InGa4As2Sb3 (R3m), (11-20) surface, 6.4 Å film; PBEsol; VBM depth below vacuum: 4.76 eV
InAlAs₂ (P3m1), (112̄0) facet, 4.1 Å thick film; r2SCAN; VBM depth below vacuum: 5.75 eV
AlBAs2 (R3m), (11-20) surface, 3.7 Å film; r2SCAN; VBM depth below vacuum: 5.63 eV
Cs2PdI2Cl4 (I4/mmm), (100) surface, 8.0 Å film; HSE06; VBM depth below vacuum: 6.99 eV
RbKNaSb (F4̄3m), (110) facet, 14.4 Å thick film; TASK; VBM depth below vacuum: 1.73 eV
Cs₃AuGe₄ (Pmmn), (100) facet, 17.8 Å thick film; HSE06; VBM depth below vacuum: 2.71 eV
ZnReF6 (R-3), (11-20) surface, 5.2 Å film; PBEsol; VBM depth below vacuum: 5.68 eV
MgSn₂O₃ (Pmmn), two-dimensional crystal, 2-layer stack; r2SCAN+rVV10; VBM depth below vacuum: 4.60 eV
Hg₃Zn₂Te₅ (R3m), (112̄0) facet, 6.7 Å thick film; r2SCAN; VBM depth below vacuum: 5.26 eV
aragonite CaCO3 (Pnma), (001) surface, 15.9 Å film; HSE06; VBM depth below vacuum: 6.20 eV
NaAuO₂ (Cmcm), (100) facet, 9.0 Å thick film; HSE06; VBM depth below vacuum: 5.59 eV
La₂FeAlO₆ (I4/m), (100) facet, 10.8 Å thick film; WC (remark: not the ground state); VBM depth below vacuum: 4.81 eV